DFT-r2SCAN predicts that trigonal Ti₂VCo₃ in P3̄m1 has an absorptive part ε2 of the interband dielectric function averaged from 800 to 2500 nm of 26. DFT-r2SCAN gives Ba3Ni7B2 in R-3m an absorptive part ε2 of the interband dielectric function averaged from 800 to 2500 nm of 31. DFT-r2SCAN gives Ag5Sb in C2/m an absorptive part ε2 of the interband dielectric function averaged from 800 to 2500 nm of 36. DFT-r2SCAN predicts that rhombohedral LaMgAg₂Au₄ in R3̄m has an absorptive part ε2 of the interband dielectric function averaged from 800 to 2500 nm of 41. DFT-r2SCAN gives orthorhombic HfZrZn₂Ga in Amm2 an absorptive part ε2 of the interband dielectric function averaged from 800 to 2500 nm of 35. DFT-r2SCAN gives Hf2S in P-3m1 an absorptive part ε2 of the interband dielectric function averaged from 800 to 2500 nm of 22. DFT-r2SCAN gives ZrFeCo in Imma an absorptive part ε2 of the interband dielectric function averaged from 800 to 2500 nm of 41. DFT-r2SCAN predicts that tetragonal La₂Pt₄P₃ in I4̄m2 has an absorptive part ε2 of the interband dielectric function averaged from 800 to 2500 nm of 18. DFT-r2SCAN gives Sc4Ni2CuGa in R-3m an absorptive part ε2 of the interband dielectric function averaged from 800 to 2500 nm of 25. DFT-r2SCAN predicts that tetragonal HfVSi in P4/nmm has an absorptive part ε2 of the interband dielectric function averaged from 800 to 2500 nm of 33. DFT-r2SCAN gives hexagonal SrCa₄Al₅Sn in P6̄m2 an absorptive part ε2 of the interband dielectric function averaged from 800 to 2500 nm of 29. DFT-r2SCAN predicts that orthorhombic CoPt₂Zn in Pmmm has an absorptive part ε2 of the interband dielectric function averaged from 800 to 2500 nm of 24. r2SCAN+rVV10 gives monoclinic Ba₂PtAs₂ in C2/m an absorptive part ε2 of the interband dielectric function averaged from 800 to 2500 nm of 11. DFT-r2SCAN predicts that tetragonal Mn₂Fe in I4/mmm has an absorptive part ε2 of the interband dielectric function averaged from 800 to 2500 nm of 41. DFT-r2SCAN predicts that orthorhombic Ag₆AuZn₅ in Immm has an absorptive part ε2 of the interband dielectric function averaged from 800 to 2500 nm of 19. DFT-r2SCAN predicts that hexagonal Ca₃NiAl₃Ge₂ in P6̄2m has an absorptive part ε2 of the interband dielectric function averaged from 800 to 2500 nm of 20.